Computed values

Formula; Space group; System; Theory; Remark; Result
cubic perovskite KMnF3; Pm-3m; (210) surface, ending in KF over MnF2, from the bulk band edges; r2SCAN+U; -; VBM depth below vacuum 4.54 eV
RhPSe; P213; Rh vacancy, in the growth that favours it most; r2SCAN with HSE06 band edges; further charges may be stable; defect formation energy ΔH_D,q (q = -3, E_F = E_V) 6.27 eV
K3Ta2S11; C2/c; (100) surface, ending in K over S and S; r2SCAN+rVV10; -; surface energy per unit area 0.21 J m-2
cotunnite-type calcium dihydride(101) surface; -; outermost layer CaH, subsurface H, from the bulk band edges; r²SCAN; -; electron affinity 0.98 eV